{"formula": "interstitial Si near the interface of SiO2 on Si(001) (model 3)", "case": "4.2 Å into the amorphous SiO2 from interface 1, bonded to 4 O at charge +2, bonded to 3 O + 1 Si at charge 0", "xc": "DFT-HSE06", "remark": "one site in one model; shallow levels aren't counted; the defect moves or rebonds away from this site", "preferred charge state for a Fermi level at the Si valence-band edge [e]": 1, "stable charge state at the Si CBM [e]": 0.00}